First-principles data

| Formula | Case | Theory | Remark | Result |
|---|---|---|---|---|
| freestanding ZrO2 membrane with (010) faces and 6 cation layers, derived from the polar oIII polymorph (Pca2_1) | c as the polar axis, uptake of 2 HF per surface in a 27 Å² cell | one-shot HSE06 on r2SCAN+rVV10 orbitals and geometries | not checked against measurements; sensitive to the arrangement of H; the k-mesh can miss a band edge | E_vac − E_CBM(bulk) at the surface with the higher vacuum level 2.42 eV; electron affinity measured from the bulk EC to the lower of the two surface vacuum levels 2.27 eV |
| free-standing (010) slab of monoclinic (P21/c) Hf0.5Zr0.5O2 with 6 cation layers | Hf and Zr alternating plane by plane, 1 surface O swapped for 2 F apiece on each side of a cell of area 27 Å² | HSE06 on r2SCAN+rVV10 geometries | not checked against measurements; the k-mesh can miss a band edge | E_vac − E_CBM(bulk) at the surface with the higher vacuum level 3.71 eV; electron affinity measured from the bulk EC to the lower of the two surface vacuum levels 3.41 eV |
| freestanding (100)-oriented cubic Fm-3m HfO2 thin film with a thickness of 8 cation layers | bare slab, symmetry preserved | r2SCAN+rVV10 | not checked against measurements; keeps its phase only while its symmetry is held; the k-mesh can miss a band edge | electron affinity (EA) based on the bulk conduction band edge, averaged over the top and bottom surfaces 3.87 eV |